Calculated properties

gas-phase dissociation TiCpCl → TiCl + Cp
functional: CCSD(T)//ωB97X-D3(BJ)
remark: not checked against measurements
D_0: 4.88 eV

gas-phase dissociation WO2(NMe2)2 → WO2(NMe2) + NMe2
functional: B2GP-PLYP-D3(BJ)//ωB97X-D3(BJ)
remark: not checked against measurements
D_0: 4.00 eV

cleavage of the ZrCl2(OH)–OH bond in gas-phase ZrCl2(OH)2
functional: r²SCAN-D4//ωB97X-D3(BJ)
remark: not checked against measurements
D_0: 5.28 eV

cleavage of the MnCl–CO bond in gas-phase MnCl(CO)
functional: B2GP-PLYP-D3(BJ)//ωB97X-D3(BJ)
remark: not checked against measurements; spin-contaminated
D_0: 0.30 eV

gas-phase dissociation InH2(OSiMe3) → InH(OSiMe3) + H
functional: CCSD(T)//ωB97X-D3(BJ)
remark: not checked against measurements
D_0: 2.94 eV

removal of one fluorine atom from an isolated ZnFCl molecule to leave ZnCl
functional: ωB97M-V//ωB97X-D3(BJ)
remark: not checked against measurements
D_0: 5.16 eV

gas-phase atomization of ZrS to Zr + S
functional: B2GP-PLYP-D3(BJ)//ωB97X-D3(BJ)
remark: not checked against measurements; a ground state's spin is unsure; an atom's spin-orbit lowering may be too small
D_0: 5.65 eV

removal of one chlorine atom from an isolated ZnCl2(CO) molecule to leave ZnCl(CO)
functional: PBE0-D3(BJ)//ωB97X-D3(BJ)
remark: not checked against measurements; a ligand is only loosely held, with no true bond
D_0: 4.41 eV